Calculated properties

When Zn$_{2}$Cd$_{2}$S$_{3}$Se [P3m1, trigonal] ((0001) biaxial strain, ε = -1.5%) is calculated with DFT (PBEsol), the strain normal to the (0001) plane is 1.145 %.
We ran DFT (PBEsol) on Chevrel-phase PbMo$_{6}$S$_{8}$ ((0001) biaxial strain, ε = +1.5%) and found that its strain normal to the (0001) plane is -0.689 %.
When Ga$_{3}$InMg$_{2}$O$_{8}$ [R$\bar{3}$m, rhombohedral] ((0001) biaxial strain, ε = +0.8%) is calculated with DFT (PBEsol), the strain normal to the (0001) plane is -0.506 %.
We ran DFT (PBEsol) on 8H-carborundum ((0001) biaxial strain, ε = +1%) and found that its strain normal to the (0001) plane is -0.207 %.
We ran r2SCAN meta-GGA on CSi$_{3}$ [P3m1, trigonal] ((0001) biaxial strain, ε = +2.4%) and found that its strain normal to the (0001) plane is -0.768 %.
We ran DFT (PBE) on V$_{2}$Ti$_{2}$HfN$_{5}$ [R3m, rhombohedral] ((0001) biaxial strain, ε = -1.6%) and found that its strain normal to the (0001) plane is 1.316 %.
We ran r2SCAN meta-GGA on α-gallia [R$\bar{3}$c, rhombohedral] ((0001) biaxial strain, ε = +2.4%) and found that its strain normal to the (0001) plane is -1.697 %.
When ReMo$_{2}$WS$_{8}$ [P3m1, trigonal] ((0001) biaxial strain, ε = -2%) is calculated with PBE+D3(BJ), the strain normal to the (0001) plane is 1.186 %.
We ran PBE+D3(BJ) on Ti$_{3}$LiS$_{6}$ [P$\bar{3}$m1, trigonal] ((0001) biaxial strain, ε = +2%) and found that its strain normal to the (0001) plane is -0.764 %.
When Zn$_{2}$Ca [P6/mmm, hexagonal] ((0001) biaxial strain, ε = -1%) is calculated with r2SCAN meta-GGA, the strain normal to the (0001) plane is 1.603 %.
When GaIn$_{3}$Se$_{2}$S$_{2}$ [P3m1, trigonal] ((0001) biaxial strain, ε = +3%) is calculated with PBE+D3(BJ), the strain normal to the (0001) plane is -2.123 %.
When LuSi2 [P6/mmm] (+1% biaxial strain in the (0001) plane) is calculated with DFT (PBE), the strain normal to the (0001) plane is -0.812 %.